rhombohedral BiGaF6 [R-3], (11-20) in-plane biaxial strain of -1%
functional: hybrid DFT (HSE06)
remark: without LO-TO splitting
highest Γ-point phonon frequency: 603 cm⁻¹